Calculated properties

Ta3InC (Cmcm)
functional: PET-OMAD-S (machine-learned potential)
formation energy per atom: -0.32 eV per atom

ordered Mg$_{0.75}$Zn$_{0.25}$O (P-6m2), uniaxially strained by +1% along [11-20]
functional: r2SCANh
computed minimum direct energy gap: 4.199 eV

AcRhH$_6$ (R-3m), under biaxial strain of -3% in the (0001) plane
functional: sX-LDA
computed minimum direct energy gap: 2.758 eV
strain energy E$_s$: 9.535 meV/atom
direction-averaged in-plane stress σ$_{ip}$ (positive for tension): -5.187 GPa

Be$_4$TeO$_3$ (P-43m)
functional: DFT (PBEsol)
incompressibility: 130 GPa

K2BaSrI6 (R3), -1.5% biaxial strain in the (0001) plane
functional: r2SCAN meta-GGA
lowest q = 0 optical phonon frequency ν$_{opt}$ (minus sign if imaginary): 25.82 1/cm
average electronic part of the relative permittivity: 2.919
n$_{avg}$ (long-wavelength limit, mean over directions): 1.708
birefringence (n$_e$ − n$_o$): 0.005

SrSnS$_2$ (R-3m)
functional: DFT (PBEsol)
remark: without LO-TO splitting
top zone-centre optical mode: 240 1/cm

ReRh$_2$ (Cmcm)
functional: SevenNet-0 (machine-learned potential)
lowest q = 0 optical phonon frequency ν$_{opt}$ (minus sign if imaginary): 34.20 1/cm

MnRu$_2$As (Fm-3m)
functional: HSE06 hybrid DFT
density of states within about 0.2 eV of the Fermi energy: 0.405 states/eV per atom
spin polarisation near the Fermi level: 85.28 %
G$_H$: 92.58 GPa
Young's modulus E in the Hill approximation: 244.4 GPa
C11: 389.5 GPa
C12: 145.3 GPa